First-principles data

GGA-PBE gives ordered Hf0.5Zr0.5Se2 (Pc, monoclinic) a unit cell dimension a of 6.418 Å, a b lattice parameter of 6.722 Å, a lattice constant c of 6.483 Å, a crystallographic density D_x of 6.954 g/cm^3, a mean nearest-neighbour distance of 2.657 Å and a ∠(a, c) of the conventional cell of 90.46 deg.
GGA-PBEsol gives HfZrO4 (P21/m) (+1% biaxial strain in the (001) plane) a unit cell dimension a of 5.205 Å, a b lattice parameter of 3.606 Å, a lattice constant c of 7.082 Å, a crystallographic density D_x of 8.338 g/cm^3, a mean nearest-neighbour distance of 2.059 Å and a shortest Hf–X distance (X in the first shell) of 2.047 Å.
GGA-PBEsol gives Cd3F2Br4 (I4/mmm) (+0.8% biaxial strain in the (001) plane) a unit cell dimension a of 7.984 Å, a lattice constant c of 8.460 Å, a crystallographic density D_x of 4.279 g/cm^3, a mean nearest-neighbour distance of 2.410 Å, a shortest F–X distance (X in the first shell) of 2.115 Å and a maximum distance from F to its first-shell neighbors of 2.115 Å.
GGA-PBE predicts that AlTi (P-6m2, hexagonal) has a unit cell dimension a of 2.880 Å, a lattice constant c of 4.645 Å, a crystallographic density D_x of 3.725 g/cm^3, a mean nearest-neighbour distance of 2.856 Å, a shortest Ti–X distance (X in the first shell) of 2.856 Å and a maximum distance from Ti to its first-shell neighbors of 2.880 Å. Measurements on AlTi (P4/mmm) find a density of 3.9 g/cm³.